First-principles data

- gaseous SeOF4⁺, doublet, cation of: tetrafluorooxoselenium: ωB97X-D3(BJ) selenium–oxygen distance 1.702 Å, shortest center-to-ligand Se-F distance 1.641 Å, maximum centre-to-ligand Se–F distance 1.673 Å, narrowest F–Se–F angle 92 °, max. bond angle F-Se-F 174 °, smallest angle between Se–F and Se–O bonds at the same Se atom 87 °
- gaseous Se(OH)2, name: dihydroxoselenium: ωB97X-D3(BJ) centre-to-ligand Se–O distance 1.781 Å, O–Se–O angle 100 °
- gaseous Se(OMe)⁻, singlet, anion of: methoxoselenium: ωB97X-D3(BJ) selenium–oxygen distance 1.877 Å